First-principles data

At the HSE06 hybrid DFT level, a neutral H interstitial in ZrInSb2 (Amm2) (24-atom cell) shows a density of states within about 0.4 eV of the Fermi energy of 0.273 states/eV per atom. At the WC level, a neutral Hf monovacancy in ordered Hf0.5Ti0.5Zn (Fm-3m) (32-atom simulation cell) shows a density of states within about 0.4 eV of the Fermi energy of 0.797 states/eV per atom. According to HSE06 hybrid DFT, Ru3Ag2Cu2 (P-1) has a density of states within about 0.4 eV of the Fermi energy of 0.659 states/eV per atom. According to DFT (PBEsol), LaRh3 (C2/m) has a density of states within about 0.4 eV of the Fermi energy of 0.998 states/eV per atom.